Computed values

| compound | symmetry | case | functional | result |
|---|---|---|---|---|
| La<sub>2</sub>Ni<sub>4</sub>ZnAl<sub>3</sub> | P-4m2, #115 | - | MACE-MPA-0 (machine-learned potential) | lowest q = 0 optical phonon frequency ν<sub>opt</sub> (minus sign if imaginary) 21.99 cm^-1 |
| stannite-type Cu<sub>2</sub>HgSnSe<sub>4</sub> | - | +1% biaxial strain in the (001) plane | r2SCAN meta-GGA | lattice strain Δd/d<sub>0</sub> of the (001) planes -1.351 % |
| TiNiSi-type MnCoSi | - | -1% uniaxial strain along [010] | TM | net magnetization 1.23 μB per atom |
| MgHgPb<sub>2</sub>As<sub>4</sub> | I-4, #82 | -0.5% biaxial strain in the (001) plane | r2SCAN meta-GGA | cell length a 6.163 Å; unit-cell parameter c 12.45 Å; density ρ 6.596 g/cc; mean NN distance 2.647 Å; shortest As nearest-neighbour distance 2.616 Å; longest As bond length in the first coordination shell 2.722 Å |